Simulation summary

Formula & System & Functional & Remark & Shortest interfacial H-Hf bond, adsorbate H to substrate Hf [Å] & Shortest interfacial N-Hf bond, adsorbate N to substrate Hf [Å] & Shortest interfacial Ta-F bond, adsorbate Ta to substrate F [Å] & Largest-magnitude change in Ta-N bond length on adsorption (signed) [Å] & Largest-magnitude change in C-N bond length on adsorption (signed) [Å] & Largest-magnitude change in C-H bond length on adsorption (signed) [Å] \\
\hline
Ta(NMe2)5 adsorbed on amorphous HfO2 with 6.7 F per nm² & coverage 0.84 per nm², intact & r²SCAN+rVV10 & one small patch, and a learned potential made the glass; the surface is metastable, as it has a lower form; a bond of the surface opens & 2.36 & 2.27 & 2.21 & 0.352 & 0.038 & -0.011 \\